Calculated properties

When Ru(EtBz)(CHD)/HI/H₂ thermal ALD of Ru on Ru(0001) (doses: 10 Pa for 2 s then 100 Pa for 10 s then 100 Pa for 10 s, with 5 s purges, PhEt: ethylbenzene, chd: 1,3-cyclohexadiene) is calculated with a mean-field microkinetic model on r2SCAN+rVV10//rev-vdW-DF2 (worse than guessing on published processes) (remark: this model missed its lab check; the model has no sink for the precursor's carbon, so any that stays limits growth; no growth of Ru, with solid C favoured; that may be false, as this functional puts deposition too far uphill), the net Ru growth per cycle (200 °C) is 0.00 atoms/nm².